Simulation summary

| Compound | System | Method | Result |
|---|---|---|---|
| SiF2 adsorbed on bare Ru(0001) | coverage 0.99 per nm², intact | vdW-DF2 | shortest bond from adsorbate Si to surface Ru 2.43 Å |
| SiH2I adsorbed on Ru/Si-terminated CsCl-type RuSi(110) precovered with 6.2 CO per nm² | 0.97 nm² cell | rev-vdW-DF2 | shortest bond from adsorbate Si to surface Ru 2.39 Å; shortest bond from adsorbate Si to surface Si 2.82 Å; shortest bond from adsorbate H to surface Ru 1.77 Å; longest Si-H bond length within the adsorbate 1.67 Å; Si-I bond length within the adsorbate 2.48 Å |